formula & symmetry & theory & result \\
\hline
trigonal Sr9Lu3ScGa2O18 & P-3 & r²SCAN & net spin moment 0.0 μB per atom \\
trigonal Sc4Pb2CN2 & P-3m1 & r²SCAN & formation energy per atom -1.1 eV/atom \\